Simulation summary

IrSn$_2$ intermetallic [Fm-3m] / r²SCAN / density 11.04 g/cm3 / energy above the convex hull of competing phases -45 meV/atom / E$_{coh}$ per atom 4.81 eV per atom / total DOS at the Fermi energy 0.41 per eV per atom
Ga$_4$SiS$_8$ [F-43m] / r2SCAN+rVV10 / V/N 19 Å³/atom